Computed values

Calculations on EuBe3Al2O7 (R3m) with the free ion's multiplets yield a 300 K effective moment of the f-block ion in the free-ion limit of 7.9 Bohr magnetons.
Calculations on anti-Th3P4-type Nd4Sb3 with the free ion's multiplets yield a 300 K effective moment of the f-block ion in the free-ion limit of 3.7 Bohr magnetons.
With the free ion's multiplets, we obtain for Sm3CBi (Pm-3m) a 300 K effective moment of the f-block ion in the free-ion limit of 1.6 Bohr magnetons.
Calculations on NaEuAlNbO6 (Cm, No. 8) with the free ion's multiplets yield a 300 K effective moment of the f-block ion in the free-ion limit of 3.1 Bohr magnetons.
Calculations on NaEuO(SO4) (Cmme, No. 67) with the free ion's multiplets yield a 300 K effective moment of the f-block ion in the free-ion limit of 3.1 Bohr magnetons.
Calculations on KGd4O2N3 (R-3m, No. 166) with the free ion's multiplets yield a 300 K effective moment of the f-block ion in the free-ion limit of 7.9 Bohr magnetons.
With the free ion's multiplets, we obtain for EuAlTeO6 (P312, No. 149) a 300 K effective moment of the f-block ion in the free-ion limit of 3.1 Bohr magnetons.
Calculations on K2NiF4-type Eu2TiO4 with the free ion's multiplets yield a 300 K effective moment of the f-block ion in the free-ion limit of 7.9 Bohr magnetons.